Calculated properties

Within r2SCAN+U, tetragonal FeMo₂O₆ (P4̄2₁m, #113) is found to have a net magnetization of 0.00 μB/atom. Within r2SCAN, BeB2C2 (Cc) is found to have a net magnetization of 0.00 μB/atom. Within r2SCAN, rhombohedral Li₇TmPt₂ (R3̄m, #166) (remark: 4f moments left out) is found to have a net magnetization of 0.00 μB/atom. hexagonal GdMgAg (P6̄2m, #189) was studied in PBE, where its net magnetization equals 0.00 μB/atom. Within PBE, CoPd (Pnma) is found to have a net magnetization of 1.13 μB/atom. Experiment gives CoPd (Fm-3m) a saturation moment per atom of 1.16 μB (extrapolated to 0 K and infinite field, magnetic induction). Within r2SCAN+rVV10, hexagonal Ba₃TaTe₅ (P6̄2m, #189) is found to have a net magnetization of 0.11 μB/atom. Within r2SCAN, tetragonal Na₂MnRhP₂ (P4/nmm, #129) is found to have a net magnetization of 0.00 μB/atom. CaMgPb (Pnma) was studied in PBE, where its net magnetization equals 0.00 μB/atom. orthorhombic Bi₂TeSeI₂ (Pmn2₁, #31) was studied in HSE06+D3, where its net magnetization equals 0.00 μB/atom. Within r2SCAN, trigonal Mn₂CuBe₆ (P3̄m1, #164) is found to have a net magnetization of 0.00 μB/atom. cubic AcRu₄Sb₁₂ (Im3̄, #204) was studied in r2SCAN, where its net magnetization equals 0.00 μB/atom. trigonal AlWReO₈ (P3m1, #156) was studied in r2SCAN+rVV10, where its net magnetization equals 0.00 μB/atom. Within r2SCAN+rVV10, RbAg3Te2 (P-1) is found to have a net magnetization of 0.00 μB/atom. Ra2MgMoO6 (Fm-3m) was studied in r2SCAN, where its net magnetization equals 0.00 μB/atom. Within r2SCAN+rVV10, rhombohedral Cs₂Cu₃Zn₃Se₆ (R32, #155) is found to have a net magnetization of 0.00 μB/atom. tetragonal La₂CoH₂ (I4/mmm, #139) was studied in PBE, where its net magnetization equals 0.00 μB/atom.